formula  symmetry  case  method  atomic volume [A^3/atom]
Ti3Sr2BaO9  P4/mmm  -1.6% biaxial strain in the (001) plane  DFT-PBEsol  11.7
TiSeTe  P-6m2  -  PBE+D3(BJ)  23.3
InSbPAs  Pmm2  -  PET-OMat-S (machine-learned potential)  24.7
ZnAuMn2  P4/mmm  -1.5% uniaxial strain along [001]  CHGNet 0.3.0 (machine-learned potential)  15.7